Task: estimate the HISS result for interstitial H in a-InGaZnO4 cooled at a rate of 3 K ps⁻¹ (168-atom sample no. 1, Fermi level at the conduction band minimum, against ½H2) (remark: a learned potential made the glass; not checked against measurements).
Answer: lowest defect formation energy over all sites, charge state +1 -0.74 eV and minimum E_form over sites (q = -1, non-hydride structures omitted at q = -1) 0.62 eV